First-principles data

formula; space group; system; functional; remark; result
cubic AuInPdSn; F-43m, cubic; -; r2SCAN+rVV10; -; "density of states within about 0.2 eV of the Fermi level 0.508 states/eV per atom; mean Fermi velocity 7.624 10⁵ m/s"
Ruddlesden-Popper Sr2TiO4; I4/mmm; at 8 GPa; r2SCAN; doubtful; mean electron mass 0.62 m_e
rhombohedral Sb2Te3; R-3m, rhombohedral; +1% biaxial strain in the (0001) plane; PBE+D3(BJ); -; "energy relative to the unstrained cell 1.335 meV/atom; mean in-plane stress, positive in tension 0.685 GPa"
tetragonal Ge3Pb2Sn; I-4m2, tetragonal; -; PET-OMat-S (machine-learned potential); -; "shear modulus (Hill average) 21.76 GPa; Young's modulus (Hill average) 55.33 GPa; elastic constant C11 73.59 GPa; elastic constant C12 16.92 GPa; elastic constant C13 30.99 GPa; elastic constant C33 58.05 GPa"